{"formula": "gaseous IrMeCl⁺", "case": "triplet, cation of: chloro(methyl)iridium", "xc": "PBE0-D3(BJ)//ωB97X-D3(BJ)", "remark": "the singlet is spin-contaminated, so the true gap is probably about twice this", "relative electronic energy of the singlet (triplet = 0) [eV]": 0.25}
{"formula": "gaseous TeF⁺", "case": "triplet, cation of: tellurium monofluoride", "xc": "ωB97M-V//ωB97X-D3(BJ)", "remark": "the singlet is spin-contaminated, so the true gap is probably about twice this", "relative electronic energy of the singlet (triplet = 0) [eV]": 0.32}
{"formula": "gaseous RhBr4⁻", "case": "triplet, anion of: rhodium tetrabromide", "xc": "r2SCAN-D4//ωB97X-D3(BJ)", "remark": "a ground state's spin is unsure", "relative electronic energy of the singlet (triplet = 0) [eV]": 0.35}
{"formula": "gaseous TaClBr⁻", "case": "triplet, anion of: bromochlorotantalum", "xc": "B2GP-PLYP-D3(BJ)//ωB97X-D3(BJ)", "remark": "the singlet is spin-contaminated, so the true gap is probably about twice this; a ground state's spin is unsure", "relative electronic energy of the singlet (triplet = 0) [eV]": 0.21}
{"formula": "gaseous RhCp(NCMe)", "case": "name: (acetonitrile)(cyclopentadienyl)rhodium", "xc": "B2GP-PLYP-D3(BJ)//ωB97X-D3(BJ)", "remark": "the singlet is spin-contaminated, so the true gap is probably about twice this", "relative electronic energy of the singlet (triplet = 0) [eV]": 0.18}
{"formula": "gaseous MoCpCl(CO)", "case": "name: carbonylchloro(cyclopentadienyl)molybdenum", "xc": "PBE0-D3(BJ)//ωB97X-D3(BJ)", "remark": "the singlet is spin-contaminated, so the true gap is probably about twice this", "relative electronic energy of the singlet (triplet = 0) [eV]": 0.20}
{"formula": "gaseous PtOBr⁺", "case": "triplet, cation of: bromooxoplatinum", "xc": "ωB97M-V//ωB97X-D3(BJ)", "remark": "the singlet is spin-contaminated, so the true gap may differ much", "relative electronic energy of the singlet (triplet = 0) [eV]": 0.35}
{"formula": "gaseous ReO(OMe)", "case": "name: methoxooxorhenium", "xc": "B2GP-PLYP-D3(BJ)//ωB97X-D3(BJ)", "remark": "the singlet is spin-contaminated, so the true gap is probably about twice this", "relative electronic energy of the singlet (triplet = 0) [eV]": 0.29}
{"formula": "gaseous Si(NsBu2)⁻", "case": "triplet, anion of: (di-sec-butylamido)silicon", "xc": "ωB97M-V//ωB97X-D3(BJ)", "remark": "the singlet is spin-contaminated, so the true gap may differ much; a ground state's spin is unsure", "relative electronic energy of the singlet (triplet = 0) [eV]": 0.05}
{"formula": "gaseous IrF2Cl2⁻", "case": "triplet, anion of: dichlorodifluoroiridium", "xc": "B2GP-PLYP-D3(BJ)//ωB97X-D3(BJ)", "remark": "the singlet is spin-contaminated, so the true gap is probably about twice this", "relative electronic energy of the singlet (triplet = 0) [eV]": 0.40}
{"formula": "gaseous WCpH2⁺", "case": "triplet, cation of: (cyclopentadienyl)dihydridotungsten", "xc": "r2SCAN-D4//ωB97X-D3(BJ)", "remark": "the singlet is spin-contaminated, so the true gap is probably about twice this", "relative electronic energy of the singlet (triplet = 0) [eV]": 0.24}
{"formula": "gaseous SMe⁺", "case": "triplet, cation of: methanethiyl radical", "xc": "PBE0-D3(BJ)//ωB97X-D3(BJ)", "remark": "the singlet is spin-contaminated, so the true gap is probably about twice this", "relative electronic energy of the singlet (triplet = 0) [eV]": 0.38}
{"formula": "gaseous Ta(NEtMe)2⁻", "case": "triplet, anion of: bis(ethylmethylamido)tantalum", "xc": "ωB97M-V//ωB97X-D3(BJ)", "remark": "the singlet is spin-contaminated, so the true gap is probably about twice this; a ground state's spin is unsure", "relative electronic energy of the singlet (triplet = 0) [eV]": 0.32}
{"formula": "gaseous Ni(MeCp)H", "case": "name: hydrido(methylcyclopentadienyl)nickel", "xc": "r2SCAN-D4//ωB97X-D3(BJ)", "remark": "the singlet is spin-contaminated, so the true gap is probably about twice this", "relative electronic energy of the singlet (triplet = 0) [eV]": 0.31}
{"formula": "gaseous RuCp(CO)⁻", "case": "triplet, anion of: carbonyl(cyclopentadienyl)ruthenium", "xc": "B2GP-PLYP-D3(BJ)//ωB97X-D3(BJ)", "remark": "the singlet is spin-contaminated, so the true gap is probably about twice this", "relative electronic energy of the singlet (triplet = 0) [eV]": 0.14}
{"formula": "gaseous Ge(OMe)⁻", "case": "triplet, anion of: methoxogermanium", "xc": "PBE0-D3(BJ)//ωB97X-D3(BJ)", "remark": "the singlet is spin-contaminated, so the true gap is probably about twice this", "relative electronic energy of the singlet (triplet = 0) [eV]": 0.21}
{"formula": "gaseous B(vinyl)2⁻", "case": "triplet, anion of: divinylboron", "xc": "B2GP-PLYP-D3(BJ)//ωB97X-D3(BJ)", "remark": "the singlet is spin-contaminated, so the true gap is probably about twice this", "relative electronic energy of the singlet (triplet = 0) [eV]": 0.07}
{"formula": "gaseous Nb(SH)2⁺", "case": "triplet, cation of: bis(sulfanyl)niobium", "xc": "ωB97M-V//ωB97X-D3(BJ)", "remark": "the singlet is spin-contaminated, so the true gap is probably about twice this", "relative electronic energy of the singlet (triplet = 0) [eV]": 0.23}
{"formula": "gaseous Ni(NH2)⁺", "case": "triplet, cation of: amidonickel", "xc": "B2GP-PLYP-D3(BJ)//ωB97X-D3(BJ)", "remark": "the singlet is spin-contaminated, so the true gap is probably about twice this", "relative electronic energy of the singlet (triplet = 0) [eV]": 0.29}
{"formula": "gaseous MoHF4⁻", "case": "triplet, anion of: tetrafluorohydridomolybdenum", "xc": "ωB97M-V//ωB97X-D3(BJ)", "remark": "the singlet is spin-contaminated, so the true gap is probably about twice this", "relative electronic energy of the singlet (triplet = 0) [eV]": 0.39}
{"formula": "gaseous Rh(EtCp)", "case": "name: (ethylcyclopentadienyl)rhodium", "xc": "PBE0-D3(BJ)//ωB97X-D3(BJ)", "remark": "the singlet is spin-contaminated, so the true gap is probably about twice this", "relative electronic energy of the singlet (triplet = 0) [eV]": 0.26}
{"formula": "gaseous OsH2", "case": "name: osmium dihydride", "xc": "B2GP-PLYP-D3(BJ)//ωB97X-D3(BJ)", "remark": "the singlet is spin-contaminated, so the true gap is probably about twice this", "relative electronic energy of the singlet (triplet = 0) [eV]": 0.35}
{"formula": "gaseous BN", "case": "name: boron mononitride", "xc": "r2SCAN-D4//ωB97X-D3(BJ)", "remark": "the singlet is spin-contaminated, so the true gap is probably about twice this", "relative electronic energy of the singlet (triplet = 0) [eV]": 0.15}
{"formula": "gaseous IrH", "case": "name: iridium monohydride", "xc": "ωB97M-V//ωB97X-D3(BJ)", "remark": "the singlet is spin-contaminated, so the true gap is probably about twice this", "relative electronic energy of the singlet (triplet = 0) [eV]": 0.23}